RPBE//r²SCAN+rVV10 predicts that Br-adsorbed Pt(111) (θ = 5.0 Br/nm², initially adsorbate-free surface) (in-plane supercell area: 0.80 nm2) (remark: r2SCAN+rVV10 missed its lab check on level shifts; r2SCAN+rVV10's magnetism here may be an artefact) has a change in work function from the unmodified surface of -0.78 eV.